Simulation summary

- Ba2CuPdSn6 (Amm2): optB88-vdW calculated bandgap 0.00 eV